DFT results

[HISS] Al on Ga's site with added F near the interface of amorphous SiO2 on amorphous InGaZnO4 (model 2), 2.3 Å into the amorphous InGaZnO4 from interface 1 (remark: one site in one model; includes a wider rearrangement of the stack; its depth differs with its charge; not checked against measurements): binding energy Eb referenced to an isolated F atom, positive for a bound state, for the Fermi level at the valence band maximum of amorphous InGaZnO4 = 5.53 eV
[HISS] oxygen vacancy with incorporated fluorine near the interface between amorphous Al2O3 and the amorphous InGaZnO4 beneath it, within non-crystalline InGaZnO4, 1.6 Å from interface no. 2 (remark: one site in one model; not checked against measurements): fluorine binding energy (positive when bound, relative to the free atom) for EF at the bottom of the conduction band of amorphous InGaZnO4 = 5.09 eV